Calculations on YSc2RhGa3Ge2 (Amm2) with r²SCAN yield a Ge 4p orbital occupancy per atom of 3.1 and an occupied Ge 4p band center relative to the Fermi level of -3.41 eV.

With r²SCAN, we obtain for tetragonal Ca₂Zn₃Al₄Sn (P4̄m2, no. 115) a Sn 5p orbital occupancy per atom of 3.1 and an occupied Sn 5p band center relative to the Fermi level of -3.92 eV.

With r²SCAN+rVV10, we obtain for rhombohedral RbLiHg₂Cl₆ (R3̄, no. 148) a Rb 4p orbital occupancy per atom of 6.0, a centre of gravity of the occupied Rb 4p states with respect to the top of the valence band of -8.87 eV, a Hg 5d orbital occupancy per atom of 10, a centre of gravity of the occupied Hg 5d states with respect to the top of the valence band of -5.03 eV, a Cl 3p orbital occupancy per atom of 5.6 and a centre of gravity of the occupied Cl 3p states with respect to the top of the valence band of -1.51 eV.

Calculations on orthorhombic Sc₆GaP₂ (Immm, no. 71) with r²SCAN yield a Sc 3d orbital occupancy per atom of 1.9, an occupied Sc 3d band center relative to the Fermi level of -1.64 eV, a Ga 4s orbital occupancy per atom of 1.3, an occupied Ga 4s band center relative to the Fermi level of -6.53 eV, a Ga 4p orbital occupancy per atom of 2.8 and an occupied Ga 4p band center relative to the Fermi level of -2.20 eV.

With r²SCAN, we obtain for tetragonal La₂MgRh₃Sn₄ (P4̄m2, no. 115) a La 5d orbital occupancy per atom of 2.1, an occupied La 5d band center relative to the Fermi level of -2.07 eV, a La 4f orbital occupancy per atom of 0.2, an occupied La 4f band center relative to the Fermi level of -1.49 eV, a Rh 4d orbital occupancy per atom of 8.5 and an occupied Rh 4d band center relative to the Fermi level of -2.17 eV.

Calculations on tetragonal Pd₁₂Au₃Ga (P4/mmm, no. 123) with r²SCAN yield a Ga 4p orbital occupancy per atom of 2.0 and an occupied Ga 4p band center relative to the Fermi level of -3.91 eV.

Calculations on TiNbZnSn (Pmmm) with r²SCAN yield a Sn 5s orbital occupancy per atom of 1.4, an occupied Sn 5s band center relative to the Fermi level of -8.58 eV, a Sn 5p orbital occupancy per atom of 3.3 and an occupied Sn 5p band center relative to the Fermi level of -3.64 eV.

With r²SCAN+rVV10, we obtain for rhombohedral Mg₂In₂S₅ (R3m, no. 160) an In 5s orbital occupancy per atom of 0.9, a centre of gravity of the occupied In 5s states with respect to the top of the valence band of -6.27 eV, an In 5p orbital occupancy per atom of 1.5, a S 3p orbital occupancy per atom of 5.0 and a centre of gravity of the occupied S 3p states with respect to the top of the valence band of -2.17 eV.

Calculations on C13H10F2N2O3 (P-1) with r²SCAN+rVV10 yield a C 2p orbital occupancy per atom of 2.6, a centre of gravity of the occupied C 2p states with respect to the top of the valence band of -4.76 eV, a H 1s orbital occupancy per atom of 0.6, a centre of gravity of the occupied H 1s states with respect to the top of the valence band of -5.88 eV, an O 2p orbital occupancy per atom of 4.7 and a centre of gravity of the occupied O 2p states with respect to the top of the valence band of -2.86 eV.

With r²SCAN, we obtain for orthorhombic Ni₅GaP₂ (Immm, no. 71) a Ni 3d orbital occupancy per atom of 8.8, an occupied Ni 3d band center relative to the Fermi level of -2.36 eV, a Ga 4s orbital occupancy per atom of 1.4, an occupied Ga 4s band center relative to the Fermi level of -7.24 eV, a Ga 4p orbital occupancy per atom of 2.4 and an occupied Ga 4p band center relative to the Fermi level of -4.07 eV.

Calculations on orthorhombic RbMgAuS₂ (Cmme, no. 67) with r²SCAN+rVV10 yield a Rb 4p orbital occupancy per atom of 6.0, a centre of gravity of the occupied Rb 4p states with respect to the top of the valence band of -10.89 eV, an Au 5d orbital occupancy per atom of 9.6, a centre of gravity of the occupied Au 5d states with respect to the top of the valence band of -3.30 eV, a S 3p orbital occupancy per atom of 5.2 and a centre of gravity of the occupied S 3p states with respect to the top of the valence band of -2.39 eV.

With r²SCAN+rVV10, we obtain for rhombohedral Ba₃SmInS₆ (R3̄c, no. 167) a Ba 5p orbital occupancy per atom of 6.0, a centre of gravity of the occupied Ba 5p states with respect to the top of the valence band of -11.75 eV, a Sm 5d orbital occupancy per atom of 1.8, an In 5s orbital occupancy per atom of 0.9, a centre of gravity of the occupied In 5s states with respect to the top of the valence band of -5.89 eV and an In 5p orbital occupancy per atom of 1.6.

With r²SCAN+rVV10, we obtain for monoclinic Cs₂Rb₃KBr₆ (C2/m, no. 12) a Br 4p orbital occupancy per atom of 5.8 and a centre of gravity of the occupied Br 4p states with respect to the top of the valence band of -0.36 eV.

Calculations on monoclinic HAs₂PO₆ (P2₁/c, no. 14) with r²SCAN+rVV10 yield a P 3p orbital occupancy per atom of 1.1, a centre of gravity of the occupied P 3p states with respect to the top of the valence band of -5.64 eV, an O 2p orbital occupancy per atom of 5.0 and a centre of gravity of the occupied O 2p states with respect to the top of the valence band of -3.35 eV.

With r²SCAN, we obtain for monoclinic La₃Ni₂Sn₄ (C2/m, no. 12) a Sn 5s orbital occupancy per atom of 1.4, an occupied Sn 5s band center relative to the Fermi level of -7.37 eV, a Sn 5p orbital occupancy per atom of 2.9 and an occupied Sn 5p band center relative to the Fermi level of -2.15 eV.

Calculations on GdMnCl6 (C2) with r²SCAN+U+rVV10 yield a Gd 5d orbital occupancy per atom of 1.6, a Gd 4f orbital occupancy per atom of 7.1, a centre of gravity of the occupied Gd 4f states with respect to the top of the valence band of -3.86 eV, a Mn 3d orbital occupancy per atom of 5.1, a centre of gravity of the occupied Mn 3d states with respect to the top of the valence band of -3.97 eV and a Cl 3p orbital occupancy per atom of 5.4.

Calculations on rhombohedral Zr₂TaMo₃ (R3̄m, no. 166) with r²SCAN yield a Zr 4d orbital occupancy per atom of 2.9, an occupied Zr 4d band center relative to the Fermi level of -1.44 eV, a Ta 5d orbital occupancy per atom of 4.0, an occupied Ta 5d band center relative to the Fermi level of -1.84 eV, a Mo 4d orbital occupancy per atom of 5.3 and an occupied Mo 4d band center relative to the Fermi level of -2.01 eV.

With r²SCAN+U, we obtain for tetragonal Ba₂La₂Cu₂Ti₂O₁₁ (P4/mmm, no. 123) a Cu 3d orbital occupancy per atom of 9.2, a centre of gravity of the occupied Cu 3d states with respect to the top of the valence band of -3.60 eV, a Ti 3d orbital occupancy per atom of 1.9, a centre of gravity of the occupied Ti 3d states with respect to the top of the valence band of -3.60 eV, an O 2p orbital occupancy per atom of 5.0 and a centre of gravity of the occupied O 2p states with respect to the top of the valence band of -2.45 eV.

Calculations on KHgMnCl5 (C2/c) with r²SCAN+U+rVV10 yield a Cl 3p orbital occupancy per atom of 5.6 and a centre of gravity of the occupied Cl 3p states with respect to the top of the valence band of -1.94 eV.

Calculations on triclinic Cr₆CN (P1̄, no. 2) with r²SCAN yield a Cr 3d orbital occupancy per atom of 4.9, an occupied Cr 3d band center relative to the Fermi level of -2.34 eV, a C 2p orbital occupancy per atom of 3.4, an occupied C 2p band center relative to the Fermi level of -4.71 eV, a N 2p orbital occupancy per atom of 4.2 and an occupied N 2p band center relative to the Fermi level of -6.31 eV.

With r²SCAN, we obtain for tetragonal LaPdPO (P4/nmm, no. 129) a La 5d orbital occupancy per atom of 1.4, an occupied La 5d band center relative to the Fermi level of -4.15 eV, a La 4f orbital occupancy per atom of 0.2, an occupied La 4f band center relative to the Fermi level of -3.32 eV, a Pd 4d orbital occupancy per atom of 9.2 and an occupied Pd 4d band center relative to the Fermi level of -4.12 eV.

With r²SCAN, we obtain for tetragonal Mg₂HgCdS₄ (I4̄2m, no. 121) a Hg 5d orbital occupancy per atom of 10, a centre of gravity of the occupied Hg 5d states with respect to the top of the valence band of -5.79 eV, a Cd 4d orbital occupancy per atom of 10, a centre of gravity of the occupied Cd 4d states with respect to the top of the valence band of -7.37 eV, a S 3p orbital occupancy per atom of 5.3 and a centre of gravity of the occupied S 3p states with respect to the top of the valence band of -1.81 eV.

Calculations on orthorhombic Y₂RhPtSi₄ (Amm2, no. 38) with r²SCAN yield a Si 3p orbital occupancy per atom of 2.9 and an occupied Si 3p band center relative to the Fermi level of -3.85 eV.

With r²SCAN, we obtain for tetragonal YWMnSi₂ (I4̄m2, no. 119) a Si 3p orbital occupancy per atom of 3.1 and an occupied Si 3p band center relative to the Fermi level of -3.56 eV.